Calculated properties

[MACE-MPA-0 (machine-learned potential)] Ga₂B₄GeP₅ (#8), intermediate pair configuration: pair interaction energy E_int (negative values indicate attraction) = -0.026 eV
[HSE03] MoSSe (#187), P dopant on a Se site, 1-in-8 replacement: calculated energy gap between occupied and unoccupied states = 0.000 eV
[GGA-PBEsol] Sn₆Ge₃Si₅ (#1), Mg dopant on a Sn site (site 5 of 6), 1-in-12 replacement: electronic DOS in a window of about ±0.4 eV centered on the Fermi energy = 0.166 states/eV per atom
[GGA-PBEsol] H₂ZnSiO₄ (#6), Sb dopant on a Si site, 1-in-4 replacement: ΔE_sub = 4.94 eV
[EAM (force field)] ordered W₀.₂₅Mo₀.₇₅ (#67): volume per atom = 15.7 Å³ per atom
[GGA-PBE] chalcopyrite CuGaSe₂ (#122): calculated energy gap between occupied and unoccupied states = 0.160 eV
[PBE+D3(BJ)] PtSSe (#11), two-dimensional (2D) nanosheet, 3-layer stack: average distance from each atom to its closest neighbor = 2.432 angstrom, thickness excluding van der Waals radii = 12.37 angstrom, average spacing between neighboring layers = 4.873 angstrom
[GGA-PBE] Be₁₂Ti (#12), neutral Be vacancy (12-fold site), 26-atom host supercell: electronic DOS in a window of about ±0.4 eV centered on the Fermi energy = 0.224 states/eV per atom
[revPBE] ordered AlSb₀.₇₅As₀.₂₅ (#215): calculated band gap = 0.76 eV
[PBE+D4] InAs (#44), ε_biaxial = +3%, strain plane (110): calculated energy gap between occupied and unoccupied states = 0.039 eV
[GGA-PBEsol] TiCd (P4/nmm), (100) surface, 5.7 Å film: workfunction = 3.78 eV
[GGA-PBE] cubic GaSb (remark: doubtful): Voigt–Reuss–Hill shear modulus = 18.62 GPa, E_Hill = 49.26 GPa, elastic tensor component C11 = 68.01 GPa, elastic tensor component C12 = 35.38 GPa, elastic tensor component C44 = 20.35 GPa, Hill-averaged Poisson ratio = 0.323; vs experiment: shear modulus = 35.4 GPa (zincblende, isotropic polycrystal average), Young's modulus = 76 GPa (cubic, 298 K), C11 = 88.5 GPa (single crystal, 298 K, adiabatic), C12 = 40.23 GPa (cubic), C44 = 43.16 GPa (single crystal, 298 K), Poisson's ratio = 0.3 (sphalerite)
[r²SCAN] LuAu2In (Fm-3m): E_f = -0.75 eV atom⁻¹
[GGA-PBEsol] Hf5CN4 (Immm), neutral N vacancy (site 2 of 2), 30-atom cell: average outward displacement of the defect's nearest neighbors = 0.048 angstrom, largest atomic shift in the host crystal = 0.061 angstrom
[PET-MAD-S 1.6 (machine-learned potential)] TiPdSi₂(010) surface (#11), thickness t = 5.3 Å: surface energy = 1.30 J/m2
[PBEsol0] Al₆PAs₃Sb₂ (#1), S dopant on an As site (site 3 of 3), 1-in-6 replacement (remark: doubtful): total spin moment per cell = 0.005 Bohr magnetons, highest spin moment of any atom = 0.004 Bohr magnetons
[GGA-PBEsol] CoNi₂Si₆(100) surface (#139), thickness t = 3.8 Å: average distance from each atom to its closest neighbor = 2.283 angstrom, z_max − z_min of the slab's atomic positions = 2.054 angstrom, minimum atomic pair distance r_min = 2.262 angstrom
[LAK] Li₄NH(001) surface (#88), thickness t = 9.8 Å: calculated smallest valence-to-conduction band gap at the same k-point = 1.156 eV
[PBE+D3] Sb2Te3 (R-3m), sheet, 2 layers: ionization energy = 3.81 eV
[r²SCAN] ordered In₀.₅Al₀.₅P₀.₅Sb₀.₅ (#25): cell parameter a = 4.212 angstrom, b lattice parameter = 4.287 angstrom, unit-cell parameter c = 6.037 angstrom
[GGA-PBEsol] HfTi2N3 (Immm), (001) surface, 9.2 Å film: electronic DOS in a window of about ±0.2 eV centered on the Fermi energy = 0.342 states/eV per atom
[SevenNet-0 (machine-learned potential)] InGa₂Al₃N₆ (#156), neutral Al vacancy (site 3 of 3), 36-atom cell, μ_i = μ_i(pure element): formation enthalpy = 8.51 eV
[PBE+D3(BJ)] ordered In₀.₇₅Ga₀.₂₅Se₀.₇₅S₀.₂₅ (#156), neutral In antisite on the Se site (site 1 of 3), 32-atom cell, μ_i = μ_i(pure element) (remark: doubtful): formation enthalpy = 2.49 eV
[GGA-PBE] eta2-AlCu (C2/m), (100) surface, 6.0 Å film: surface energy = 1.36 J/m2
[GGA-PBE] Ga₃PAs₂ (#156), neutral Ga vacancy (next to 1 As and 3 P), +0.5% equibiaxial strain in (0001) ∥ cubic {111}, supercell size: 24 atoms, pure elemental reservoirs (remark: doubtful): formation enthalpy = 3.67 eV
[TPSS] PbGe (F-43m), Al substituting for Pb, 25% Al: electronic DOS in a window of about ±0.4 eV centered on the Fermi energy = 0.305 states/eV per atom
[GGA-PBEsol] TiSiN₂O(010) surface (#9), thickness t = 5.8 Å: ionization energy = 5.26 eV
[GGA-PBEsol] Al₂GaP₂As(112̄0) surface (#156), thickness t = 7.9 Å: ionization energy = 5.49 eV
[LDA] 1T-PtSe2 (P-3m1), sheet, 1 layer: conduction band minimum below the vacuum level = 4.64 eV
[GGA-PBEsol] ordered CdS₀.₅Se₀.₅ (#160): volume per atom = 26.3 Å³ per atom
[GGA-PBEsol] wurtzite SiC(101̄0) surface, 13.3 Å slab, dangling bonds saturated with H: conduction band minimum below the vacuum level = 2.48 eV
[GGA-PBE] ordered Hf₀.₅Zr₀.₅C(112̄0) surface (#166), thickness t = 6.6 Å: surface energy = 3.28 J/m2